First-principles data

When the asymmetric 53° grain boundary (12 -10 -2 3)/(-4 -6 10 13) in hcp Ru with interstitial C (site 77 of 123, sorted from most to least stable with an ML potential, 0.77 solute atoms nm⁻²) is calculated with r²SCAN, the minimum C-Ru distance is 1.91 angstrom, the Q_Bader of solute C is -0.76 e and the V_Vor of solute C is 9.3 Å³.